First-principles data

r2SCAN molecular dynamics run on clean W(100) surface, one impact of a neutral 8 eV He atom, incident along the normal, on a line that passes 1.81 Å from W at the top and 1.89 Å from W at the top, slab at 0 K (remark: one trajectory, not a mean) finished: d_max(He) below the top atom of the target (negative above it) = 1.01 angstrom, minimum projectile–W distance along the trajectory = 1.41 angstrom, maximum W recoil energy in the slab = 0.45 eV